We ran DFT (PBEsol) on the (100) surface plane of Y2MnAsO8 [No. 119] (10.6 Å film) and found that its electron affinity (EA) is 5.14 eV.
We ran N12 on the (100) surface plane of Pb2SnSSe2 [No. 44] (4.2 Å film) and found that its electron affinity (EA) is 2.95 eV.
We ran hybrid DFT (HSE06) on the (100) surface plane of Pb2HfRuO6 (lead hafnium ruthenium oxide) [No. 87] (5.6 Å film) (remark: doubtful: the run may have ended in a false, metastable or unconverged electronic or spin state) and found that its electron affinity (EA) is 3.62 eV.
We ran hybrid DFT (HSE06) on the (110) surface of BeCdO2 [I-42d] (8.2 Å film) and found that its electron affinity (EA) is 3.55 eV.
When the (110) surface plane of Cs2InCrI6 (cesium indium chromium iodide) [No. 225] (16.6 Å film) is calculated with HISS (remark: not the ground state; doubtful: the k-mesh, or the interpolation on it, may be too coarse), the electron affinity (EA) is 5.13 eV.
When the (11-20) surface plane of CdHgSSe [No. 156] (6.3 Å film) is calculated with DFT (PBEsol), the electron affinity (EA) is 4.29 eV.
When the (10-10) surface plane of Al2O3 (aluminum oxide) [No. 194] (5.2 Å film) is calculated with r²SCAN+D3(BJ), the electron affinity (EA) is 2.97 eV. As measured, Al2O3 (amorphous) has an electron affinity of 3 eV.
When the (111) surface plane of Na2PdH6 (sodium palladium hydride) [No. 225] (12.5 Å film) is calculated with hybrid DFT (HSE06), the electron affinity (EA) is 2.21 eV.
We ran DFT (r2SCAN) on the (100) surface plane of K2NiF4-type K2ZnF4 (10.2 Å film) and found that its electron affinity (EA) is 1.12 eV.
When the (10-11) surface plane of Sc2Te3 (scandium telluride) [No. 167] (8.9 Å film) is calculated with SCAN+rVV10, the electron affinity (EA) is 4.34 eV.
When the (010) surface plane of ScTaO4 (scandium tantalum oxide) [No. 31] (12.6 Å film) is calculated with mTASK, the electron affinity (EA) is 1.77 eV.
When the (11-20) surface plane of HgInPSe [No. 160] (6.3 Å film) is calculated with r²SCAN+SOC, the electron affinity (EA) is 4.24 eV.
When the (100) surface plane of RbLiZnO2 (rubidium lithium zinc oxide) [No. 119] (7.0 Å film) is calculated with DFT (PBEsol), the electron affinity (EA) is 2.55 eV.
We ran hybrid DFT (HSE06) on a Br-on-I substitution (2-fold site) in a sheet of ScOI (12.5% Br) (remark: doubtful) and found that its electron affinity (EA) is 3.31 eV.
We ran hybrid DFT (HSE06) on the (11-20) surface plane of Hf3TiBi2P2 (hafnium titanium bismuth phosphide) [No. 156] (5.6 Å film) (remark: doubtful) and found that its electron affinity (EA) is 4.12 eV.
When the (100) surface plane of Mg2HgZnSe4 (magnesium mercury zinc selenide) [No. 121] (8.9 Å film) is calculated with HSEsol, the electron affinity (EA) is 4.23 eV.
We ran HSE12s on the (11-20) surface plane of KScSe2 (potassium scandium selenide) [No. 160] (9.8 Å film) and found that its electron affinity (EA) is 2.34 eV.
We ran rSCAN on the (100) surface plane of Ga5P3As2 [No. 44] (7.8 Å film) and found that its electron affinity (EA) is 4.07 eV.
We ran hybrid DFT (HSE06) on the (100) surface of Mg3ZnO4 [Imm2] (7.0 Å film) and found that its electron affinity (EA) is 2.22 eV.
When the (010) surface plane of CdZn2Te3 (cadmium zinc telluride) [No. 44] (6.6 Å film) is calculated with hybrid DFT (HSE06), the electron affinity (EA) is 3.44 eV.
We ran HSEsol+SOC on the (010) surface plane of Cs3IrF6 (cesium iridium fluoride) [No. 12] (12.8 Å film) and found that its electron affinity (EA) is 1.21 eV.
We ran DFT-LDA on the (001) surface plane of CuGaOS [No. 14] (8.8 Å film) and found that its electron affinity (EA) is 4.22 eV.
When the (11-20) surface plane of MgHgBeS3 (magnesium mercury beryllium sulfide) [No. 156] (7.7 Å film) is calculated with DFT (PBEsol), the electron affinity (EA) is 3.87 eV.
When a sheet of WMoS2Te2 [P2/m] (1 layer) is calculated with r²SCAN+D3(BJ) (remark: doubtful), the electron affinity (EA) is 3.27 eV.